Calculated properties

[r²SCAN+U] Cr2P4O13 in P21/c: formation energy = -2.4 eV per atom
[r2SCAN] YPaAs₂ in R-3m: formation energy = -1.5 eV per atom